r2SCAN+rVV10 predicts that the reaction O-H* + SiMe3Cl → O-SiMe3* + HCl (SiMe3Cl = chlorotrimethylsilane) on amorphous SiO₂ surface with an OH density of 4.1 nm⁻² (surface cell area 1.45 nm²) (remark: one patch of a glass that a learned potential made; the slab has a lower form) has a lower bound on the transition state's imaginary frequency of 127 cm-1 and a zero-point correction to the transition-state energy (relative to the separated reactants) of 0.01 eV.